First-principles data

At the HSE06 on r²SCAN geometries level, an O atom (bonded to 1 In and 2 Ga; 2.60 Å from the defect) at an O vacancy holding one H (charge +1; as H on metal; the missing O was bonded to 2 In and 2 Ga; nearest metals Ga at 1.9 Å, Ga at 2.2 Å, In at 2.4 Å, In at 2.4 Å and Zn at 3.5 Å) in amorphous multicomponent oxide with In, Ga and Zn cations in a mole ratio of 2:3:1 (remark: such values missed their lab check; a learned potential made the glass) shows a ¹⁷O quadrupolar coupling constant C_Q of 4.38 MHz.
According to LDA on r²SCAN+rVV10 geometries, a capacitor at V = 0 (film: wurtzite Al0.67Sc0.33N (0001), both electrodes: TiN (111) with Ti termination) (8 cation planes thick, ordered alloy with zigzag chains of the rarer cation, rock-salt TiN strained to fit the film, single domain, with Ga in place of all the outermost cations at its top interface) (remark: not checked against measurements; the electrode is strained by up to 5.6%; an interface reacted; carriers spilled into the film in r2SCAN+rVV10, so barriers and fields reflect a pinned band edge, not the interface; such voltages were far off in lab checks, mostly with the wrong sign) has a top-minus-bottom electron barrier asymmetry at D = 0, expressed as a voltage of -1.05 V.
According to r2SCAN meta-GGA, an O atom (bonded to 3 In at 2.08 to 2.10 Å) in amorphous In-Ga-Zn oxide (In:Ga:Zn = 5:1:3) (defect-free, quenched sample 6) (remark: such values missed their lab check; a learned potential made the glass) has a ¹⁷O quadrupolar coupling constant C_Q of 4.16 MHz and a ηQ of 0.46.
According to r²SCAN+rVV10, a 5-atom Pd cluster on the bare ZrN(100) surface (lowest-energy isomer identified, without surface reaction) (remark: this method missed its lab check; the program warned about an electronic state; this method wrongly makes the bulk metal magnetic) has a per-atom energy with the bulk metal as zero of 0.45 eV.
According to optB88-vdW//rev-vdW-DF2, Si3H8* → SiH3SiH2SiH2* + H* on Si-terminated NbSi2(10-12) with 13.7 Si/nm² preadsorbed (slab cell with a surface area of 1.53 nm²) (remark: the same calculation in rev-vdW-DF2 missed its lab check on clean surfaces' barriers; the layer has a lower arrangement that the search missed; it binds differently on the clean surface) has a ΔΔE_TS (covered − clean, each vs. gas phase) of 1.12 eV.
At the r2SCAN meta-GGA level, a vanadium-on-Al substitution in zinc-blende AlAs (total spin moment of 2 μB in the 0 charge state and 3 μB in the -1 charge state) (remark: from an extrapolated curve; such barriers missed their lab check, and real ones can be far lower) shows an electron capture barrier Eb (classical, CCD, initial charge state q = 0) of 0.00 eV.
At the r2SCAN meta-GGA level, S at a vacancy trap on the N sublattice of tetragonal N1 Ti2 (space group P42/mnm) (S coordinated by 6 Ti) shows a lowest of the three local vibrational mode energies of S (host atoms fixed) of 49 meV, a S vibrational energy ħω (middle of three modes, frozen host lattice) of 58 meV and a ħω_max of the three S modes (fixed host) of 59 meV.
According to ωB97M-V/C-PCM//B3LYP-D4, the splitting of the Si–Si linkage in Si(SiH3)2F-SiH3 (a molecular model of silicon) by the combined action of HF and H3O⁺ in water (associative route in 1 M pre-associated etchant with 3 extra explicit solvent waters) (remark: this method missed its lab check) has a ΔG‡(25 °C, largest rise from reactants or any earlier minimum) of 152.7 kJ mol⁻¹ and a common logarithm of the transition-state theory (TST) rate per bond per second with 1 molar pre-associated etchant at 25 °C of -14.0.
At the HSE06 on r²SCAN geometries level, a Zn atom (bonded to 3 O and 1 H; to 4 O without the defect; 1.86 Å from the defect) at an O vacancy holding one H (charge +1; as H on metal; the missing O was bonded to 4 Zn; nearest metals Zn at 1.9 Å, Zn at 1.9 Å, Zn at 2.0 Å, Zn at 2.5 Å and Zn at 3.5 Å) in amorphous In-Zn oxide (In:Zn = 1:2) (remark: such values missed their lab check; a learned potential made the glass) shows a ⁶⁷Zn NMR quadrupolar coupling parameter C_Q of -21.5 MHz.
At the HSE06 hybrid DFT level, a substitutional Mg dopant in diamond-cubic Ge (space group Fd-3m) (at the measured lattice, charge -1, spin 1/2, about Cs symmetry, nucleus: Mg with 4 Ge at 2.51 to 2.57 Å, part of the defect, 2.57 Å from the atom with the most spin) (remark: not fully relaxed; probably depends on the cell's size; sensitive to the k-mesh) shows an e²qQ/h for ²⁵Mg of 6.04 MHz, a quadrupolar asymmetry parameter ηQ of 0.51, a N↑ − N↓ in the atom's Voronoi cell of 0.073 electrons, a s contribution to the site's PAW-sphere spin magnetisation of -0.001 electrons, a l = 1 component of the spin population in the atom's PAW sphere of 0.013 electrons and a d contribution to the site's PAW-sphere spin magnetisation of 0.003 electrons.
According to rev-vdW-DF2, c-[C(CHC)CHCHCHCH] adsorbed on Ni2Al3(10-11) with Al termination (remark: this method missed its lab check) has a formation energy w.r.t. CH4(g) + H2(g) of 6.70 eV.
At the DFT-LDA level, Sr/Nb co-doped tetragonal HfO2 (P42/nmc) with 3.12% Sr and 6.25% Nb on the cation sites (relaxed lattice parameters and positions (zero stress), one Hf29Nb2SrO64 SQS, no configurational averaging) (remark: the same calculation in r2SCAN+rVV10 missed its lab check; the tetragonal cell is distorted, and is tetragonal only on average) shows an εr^S (static, mean) of 29.8, a smallest principal static relative permittivity, strain-clamped of 23.7, an intermediate principal component of the static permittivity tensor (clamped) of 31.3 and a maximum principal value of the clamped static dielectric tensor (constant strain) of 34.5.
At the transition-state theory on RPBE with r²SCAN+rVV10's prefactor level, a single Zn adatom at an A step (with a square microfacet) of Ag(111) (remark: the same calculation in r2SCAN+rVV10 missed its lab check on barriers) shows a rate constant k(25 °C) per path for hops along the step's lower edge of 5.7e+08 s⁻¹, a rate constant k(100 °C) per path for hops along the step's lower edge of 3.3e+09 s⁻¹, a rate constant k(250 °C) per path for hops along the step's lower edge of 2.5e+10 s⁻¹ and a rate constant k(400 °C) per path for hops along the step's lower edge of 7.7e+10 s⁻¹.
According to DFT-LDA, α-In2Se3-type monolayer In2SSe2 (Se-In-S-In-Se, bottom to top) (in a form with sixfold metals and the middle anion centred (AbCaB), on its own relaxed lattice) (remark: not checked against measurements) has a ΔE_tot w.r.t. the polar polymorph of 85.78 meV per 5-atom cell.
According to r2SCAN meta-GGA, the Ti-O pair (Ti on Ru's site and interstitial O) in Ru (space group P63/mmc) (96-site supercell, 1.83 Å apart, sharing no host neighbours, O beside 3 Ru) (remark: not checked against measurements) has an E_bind (> 0 attractive, < 0 repulsive) of 1.051 eV.
At the r2SCAN meta-GGA level, boron and gadolinium co-doped zinc blende AlN, 16.7 at.% B and 16.7 at.% Gd on the cation sublattice (relaxed lattice parameters and positions (zero stress), one Al32B8Gd8N48 SQS, no configurational averaging) (remark: not checked against measurements; sensitive to the k-mesh or electronic state) shows a relative energy (wurtzite phase = 0) of 59.9 meV per formula unit.
At the ωB97X-D3(BJ) level, the pre-reactive complex for the protonolysis reaction Nb(NH2)Cl4 + NH3 → Nb(NH2)2Cl3 + HCl in the gas phase (S = 0) shows a r(Nb–Cl) of the scissile bond of 2.35 Å, a Mayer bond index of the Nb-Cl bond that the reaction cleaves of 1.04, a r(H–N) of the scissile bond of 1.02 Å, a Mayer bond index of the H-N bond that the reaction cleaves of 0.96, a Nb-N bond distance (bond that forms during the reaction) of 2.37 Å and a MBO(Nb–N) for the bond formed during the reaction of 0.41.
At the HSE06 hybrid DFT level, Si on C's site near the interface of SiO2 on 4H-SiC(1-100) (2.1 Å into the 4H-SiC from interface 2, at a site bonded to 4 Si) (remark: one site in one model; its depth differs with its charge; this method missed its lab check) shows an isotropic HFCC (29Si) of the atom with the largest spin population, charge state +3 of -376.2 MHz.
At the PBEsol on HSE06 geometries level, a complex of an Al-site vacancy and a S-on-N substitution in w-AlN (charge +1, spin 3/2, about Cs symmetry, nucleus: N with 3 Al at 1.88 to 1.90 Å, with the most spin, mean of 3 alike) (remark: the ground state is unsure) shows a ¹⁴N Fermi contact hyperfine constant of 7.28 MHz, a dipolar hyperfine coupling T of ¹⁴N (A∥ = A_iso + 2T) of 10.6 MHz, a ¹⁴N nuclear quadrupole coupling constant of 4.61 MHz and a N↑ − N↓ in the atom's Voronoi cell of 0.708 electrons.
At the PBEsol (partly with r²SCAN force constants) + T-matrix and Boltzmann transport level, Ba on Ga's site in β-Ga2O3 (space group C2/m) (tetrahedral Ga site, charge -1, no free-carrier scattering, 1e20 defects/cm³) (remark: the same calculation in r2SCAN missed its lab check on dopants that give free carriers; the longest shear waves are probably too slow) shows a mean inverse phonon lifetime at 1 THz from the defect mass difference alone of 0.096 ns⁻¹.
At the PBEsol on r²SCAN geometries level, La on Ti's site in Ti2AlN (space group P63/mmc) (remark: not checked against measurements) shows a defect formation energy of dissolved La, chemical potentials fixed by bulk La and bulk Ti of 3.63 eV.
According to r2SCAN meta-GGA, S on the Zn site in cubic ZnS (charge +1, Cs but nearly C2v symmetry, local vibrational mode: the highest of 3) has a harm. freq. of 399 1/cm, a harmonic mode frequency ω (64-site supercell, Brillouin zone sampled at one point) of 405 1/cm and a harmonic frequency with ³⁴S substituted for the defect's ³²S of 394 1/cm.
At the PBEsol on HSE06 geometries level, a complex of a N-on-O substitution and a F-on-O substitution in alpha-Al2O3 (charge -1, spin 1/2, about C1 symmetry, nucleus: O with 4 Al at 1.86 to 1.90 Å, 1.87 Å from the atom with the most spin) (remark: this charge is never the stable one; the sign means little, as η is near 1) shows an e²qQ/h for ¹⁷O of -1.68 MHz.
At the r²SCAN on HSE06 geometries level, a complex of a Ta-on-Zr substitution and a Sr-on-Zr substitution in monoclinic ZrO2 (space group P21/c) (charge -2, spin 1/2, about C1 symmetry, nucleus: Ta with 7 O at 1.95 to 2.27 Å, part of the defect and with the most spin) (remark: transition-metal guests' couplings missed their lab check; the orbital term is left out, and may be large; the isotropic part lacks core polarization; in a test radical the isotropic part was over 25% off the all-electron value) shows a dipolar hyperfine coupling constant of ¹⁸¹Ta (T in A∥ = a_iso + 2T) of -52.4 MHz.